Computed values

[r2SCAN molecular dynamics] (-111) facet of monoclinic HfO2, bare before replacement of O by 2 Cl at 0.8 nm⁻², recoil ejection of HfCl2 from the surface, one trajectory at a recoil energy of 17.1 eV, collective outward-normal kick to HfCl2 including bridging ligands, 5 Hf-O and 3 Cl-Hf surface bonds, Hf 1.77 Å below the highest atom, 1.31 nm² cell, 0 K, departing species defined as the kicked atoms and any ligands hanging on them, excluding any that split off (remark: may be off, as the trajectory didn't conserve energy well): sphere-projected magnetic moment of the leaving fragment at 15.32 fs = 0.00 Bohr magnetons, sphere-projected magnetic moment of the leaving fragment at 31.73 fs = 0.00 Bohr magnetons, sphere-projected magnetic moment of the leaving fragment at 49.63 fs = 0.00 Bohr magnetons, sphere-projected magnetic moment of the leaving fragment at 70.63 fs = 0.00 Bohr magnetons, sphere-projected magnetic moment of the leaving fragment at 94.74 fs = 0.00 Bohr magnetons, sphere-projected magnetic moment of the leaving fragment at 125.02 fs = 0.00 Bohr magnetons
[RPBE on rescaled r2SCAN geometries] Pt2Si in I4/mmm, suspended (112)-oriented film, 0.2 nm in thickness,, conduction along [11-1] at 300 K, thickness of 1 atomic plane (remark: not checked against measurements): ballistic conductance per unit width = 2.74 G₀/nm, Sharvin conductance per unit area = 1.03 ×10¹⁵ S/m², ballistic conductance per unit area relative to bulk = 1.31, bulk-normalized conductivity (CRTA, same τ as bulk) = 1.24
[DLPNO-CCSD(T)/CBS//B3LYP-D4 plus ωB97M-V/SMD solvation] the aqueous cleavage of the Si-O bond of Si(OH)3-OH by water, 4 further explicit waters, in pure water, associative path (remark: this method missed its lab check; in ωB97M-V/SMD it lies below a neighboring minimum, so is no barrier from that side): Gibbs free energy of the first transition state (Si-O bond formation and H transfer) relative to the separated reactants at 25 °C = 85.3 kJ/mol, Gibbs free energy change from the isolated reactants to the second transition state (involving 2 H transfers) at 25 °C = 97.7 kJ/mol
[r2SCAN molecular dynamics] clean TiN(100), one impact of a neutral 25 eV Ar atom, normally incident, impact parameters 1.08 Å (N, at the top) and 1.12 Å (Ti, 0.2 Å below the top), 0 K, depth zero at the highest host atom, positive inward, negative outward (remark: one trajectory, not a mean): potential energy gain after 38.5 fs = 12.75 eV, potential energy gain after 65.5 fs = 16.90 eV, potential energy gain after 88 fs = 16.94 eV, potential energy gain after 107.6 fs = 13.94 eV, potential energy gain after 140.7 fs = 9.56 eV, potential energy gain after 158.7 fs = 9.13 eV
[HSE06 hybrid DFT] bixbyite In2O3, Ag-for-In substitution, charge-state-specific ground-state geometry (remark: the supercell may bias an open shell's anisotropy; not checked against measurements): lowest (most negative or least positive) strain derivative of the formation energy among defect orientations, (001) biaxial tension, charge state +1, Fermi level at the valence band maximum = -6 meV/%, largest (most positive) strain derivative of the formation energy among defect orientations, (001) biaxial tension, charge state +1, Fermi level at the valence band maximum = 42 meV/%, strain sensitivity of the defect formation energy under [110] uniaxial tensile stress, signed minimum over orientations (q = +1, Fermi level at VBM) = -16 meV/%, formation energy change per unit tensile strain under [110] uniaxial stress, highest value over orientations, q = +1, E_F at the valence band maximum = 44 meV/%
[r2SCAN+rVV10] silicon (100) surface (2×1) whose dimers each carry one hydrogen atom and one OH group, with all the groups on the same side of the row, C atom (in COS; bonded to O and S, and to Si of the surface) of reacted COS (inserted into a surface Si-Si bond), 0.85 nm⁻² coverage (remark: the surface is metastable, as it has a lower form; other products may be lower): d(C–O) = 1.33 Å, d(C–S) = 1.64 Å, adsorbate–surface C–Si bond length = 1.90 Å, vertical offset Δz from the highest non-H atom of the pre-adsorption surface = -0.2 Å
[r2SCAN+rVV10//rev-vdW-DF2] surface step Mo(CO)4* → Mo(CO)3* + CO* on molybdenum/silicon-terminated tetragonal MoSi2(110) (remark: the same calculation in rev-vdW-DF2 missed its lab check; a ligand is bound by another atom than usual): forward barrier E_a,fwd, referenced to the adsorbed reactant = 0.23 eV
[harmonic transition-state theory on rev-vdW-DF2] the reaction CHCO* → CH* + CO* on Rh(100) (remark: this method missed its lab check on barriers): log10(k_f/s⁻¹) at 200 °C = 10.0, log10(k_f/s⁻¹) at 300 °C = 10.5, log10(k_f/s⁻¹) at 400 °C = 10.9, log10 of the backward rate constant in site⁻¹ s⁻¹ at 300 °C and unit coverages = -0.7